First-principles data

AlPS₄ (space group No. 16) by PBEsol+D3 (remark: doubtful: it includes the strain energy of another functional's geometry) → formation energy -0.63 eV per atom
VPtS₂Se₂ (space group No. 156) by LDA (VWN) → net magnetic moment 0.18 μB per atom
Mg₂SiO₄ (space group No. 164), -1.2% uniaxial strain along [1-100] by r²SCAN → mean transverse strain 0.315 %
GeSi₃C₄ (space group No. 115), -3% uniaxial strain along [001] by r²SCAN → volume 10.6 Å³ per atom
Ca₃Al₂GaSi₂NbO₁₄ (space group No. 5) by r²SCAN (remark: doubtful) → mean electron effective mass 2.43 electron masses
TiRhCu (space group No. 15), +4.5% biaxial strain in the (010) plane, other dimensions held by HSE06 (remark: without LO-TO splitting) → highest zone-center phonon frequency 238 cm⁻¹
ZrAuGa₂ (space group No. 123) by PBEsol (remark: doubtful) → mean Fermi velocity 6.402 10⁵ m/s
Si₅C (space group No. 187) by HSE06 → volume 16.6 Å³ per atom
Mg₃ZnO₄ (space group No. 6) by r²SCAN → lattice constant a 5.103 Å, lattice constant b 3.274 Å, lattice constant c 5.652 Å, density 3.557 g/cm³, mean distance to the nearest neighbour 1.967 Å, β of the conventional cell 90.00 °
NbPtSi (space group No. 129) by r²SCAN → density 11.27 g/cm³, mean distance to the nearest neighbour 2.514 Å, lattice constant a 3.752 Å, lattice constant c 6.615 Å, mean distance from the Pt site to its 12 nearest neighbours 2.737 Å
WMoAgAl9 (space group P312) by MACE-MPA-0 (machine-learned potential) (remark: without LO-TO splitting) → highest zone-center phonon frequency 313 cm⁻¹
Ti₃Mo₅ (space group No. 69) by PBEsol → bulk modulus 212 GPa